We ran r²SCAN on Mg at the Σ3 (112)[1-10] symmetric tilt grain boundary in bcc W (substituting on the most open W site, one solute atom per 0.74 nm²) (remark: this method missed its lab check) and found that its energy change on moving the solute from a substitutional site in bulk W to the segregation site is 0.13 eV.